{"formula": "hydroxylated monoclinic HfO2(-111), with 2.3 terminal OH and 2.3 bridging OH per nm²", "case": "surface Hf atom (bonded to 6 O, and to O of the adsorbate; 1.8 Å below the adsorbate-free surface's top heavy atom) beside intact adsorbed CF3COOH, coverage 0.76 per nm²", "xc": "HSE06 ΔSCF on r2SCAN+rVV10 geometries", "remark": "its lab check passed, but had no case like this; its calibration, in a metal, may not carry over; at best metastable, as a reacted form is lower; a bond of the surface opens; less sure for a transition metal in a compound", "hafnium 4f7/2 ionisation energy referred to the adsorbate-free surface's vacuum level after calibration against a single measured line [eV]": 21.53}
{"formula": "dehydrated amorphous SiO2 with strained, exposed Si sites and 1.4 free OH/nm²", "case": "Hf atom (bonded to 4 Br, and to O of the surface) of intact adsorbed HfBr4, θ = 0.69 nm⁻²", "xc": "HSE06 ΔSCF on r2SCAN+rVV10 geometries", "remark": "its lab check passed, but had no case like this; one small patch, and a learned potential made the glass; the surface is metastable, as it has a lower form; its calibration, in a metal, may not carry over; at best metastable, as a reacted form is lower; less sure for a transition metal in a compound", "hafnium 4f7/2 ionisation energy referred to the adsorbate-free surface's vacuum level after calibration against a single measured line [eV]": 23.22}